First-principles data

## Fe5Pt4Ni4 [I4/m], at 2 GPa
DFT (PBEsol) results
relative volume change: -0.921 %

## trigonal GeMgSe3Zn [#156], at p = 1.5 GPa
hybrid DFT (HSE06) results
relative volume change: -2.054 %

## rhombohedral In3Te2 [#166], at p = 1 GPa
DFT (r2SCAN) results
relative volume change: -2.717 %

## Mo2Au [I4/mmm], at 10 GPa
DFT (r2SCAN) results
relative volume change: -3.739 %

## tetragonal Pd11Zr9 [#87], at p = 8 GPa
DFT (r2SCAN) results
relative volume change: -4.803 %

## trigonal ClCrS [#156], at p = 2 GPa
rev-vdW-DF2 results
relative volume change: -5.207 %

## YAB (YAl3B4O12) [R32], at 8 GPa
hybrid DFT (HSE06) results
relative volume change: -3.724 %

## trigonal Bi2O6Sr [#162], at p = 5 GPa
hybrid DFT (HSE06) results
relative volume change: -5.708 %

## Hf4InC2Sb [P-6m2], at 5 GPa
DFT (r2SCAN) results
relative volume change: -3.127 %

## rhombohedral Ge2H2S3 [#148], at p = 4.5 GPa
HSE06+D3 results
relative volume change: -20.65 %

## Sn3Si2 [R-3m], at 1.5 GPa
DFT (r2SCAN) results
relative volume change: -2.464 %

## C4F6 [R-3m], at 3 GPa
HSE06+D3 results
relative volume change: -17.16 %

## Y4Zn3Ga [R-3m], at 2 GPa
DFT (r2SCAN) results
relative volume change: -2.786 %

## Ni2In-type F2Sr, at p = 3 GPa
hybrid DFT (HSE06) results
relative volume change: -4.529 %

## tetragonal Ag4In3 [#139], at p = 5 GPa
DFT (r2SCAN) results
relative volume change: -5.645 %

## rhombohedral Cl2F6Fe [#148], at p = 3 GPa
r2SCAN+D3(BJ) results
relative volume change: -9.745 %